DFT results

Compound & Method & Formation energy per atom [eV/atom] \\
\hline
berryite Ag$_2$Pb$_3$Bi$_7$Cu$_3$S$_{16}$ & r²SCAN & -0.42 \\